Simulation summary

When the gas-phase dissociative electron attachment e⁻ + Hf(NMe2)2(OH) → Hf(NMe2)(OH) + NMe2⁻ is calculated with r2SCAN-D4//ωB97X-D3(BJ) (remark: not checked against measurements), the thermochemical threshold energy at 0 K is 3.60 eV. When the gas-phase dissociative ionization e⁻ + Co(C2H4) → Co⁺ + C2H4 + 2 e⁻ is calculated with PBE0-D3(BJ)//ωB97X-D3(BJ) (remark: not checked against measurements; a ground state's spin is unsure), the thermochemical threshold energy at 0 K is 8.40 eV. We ran B2GP-PLYP-D3(BJ)//ωB97X-D3(BJ) on the gas-phase dissociative ionization e⁻ + TaCl5(NCMe) → TaCl5⁺ + MeCN + 2 e⁻ (NCMe: acetonitrile) (remark: not checked against measurements) and found that its thermochemical threshold energy at 0 K is 11.18 eV. When the gas-phase dissociative electron attachment e⁻ + Si(tBu)Cl2 → SiCl2⁻ + tBu is calculated with CCSD(T)//ωB97X-D3(BJ) (remark: not checked against measurements), the thermochemical threshold energy at 0 K is 0.57 eV. When the ionizing collision of an electron with a free AgCl(CO) molecule producing Ag(CO) + Cl⁺ + 2e is calculated with CCSD(T)//ωB97X-D3(BJ) (remark: not checked against measurements), the thermochemical threshold energy at 0 K is 17.13 eV. We ran B2GP-PLYP-D3(BJ)//ωB97X-D3(BJ) on the gas-phase dissociative ionization e⁻ + MoCl4(OEt) → MoCl4⁺ + OEt + 2 e⁻ (remark: not checked against measurements; a structure keeps a stray imaginary mode) and found that its thermochemical threshold energy at 0 K is 11.17 eV. When electron attachment to an isolated GeH₂(GeH₃) molecule with dissociation into neutral GeH₂ and the GeH₃⁻ anion is calculated with ωB97M-V//ωB97X-D3(BJ) (remark: not checked against measurements), the thermochemical threshold energy at 0 K is 0.17 eV. We ran r2SCAN-D4//ωB97X-D3(BJ) on electron-impact production of Cl⁺ from gaseous RuCl with neutral Ru and 2 free electrons in the final state (remark: not checked against measurements; includes a large, rough spin-orbit shift; an atom's spin-orbit lowering may be too small) and found that its thermochemical threshold energy at 0 K is 16.79 eV.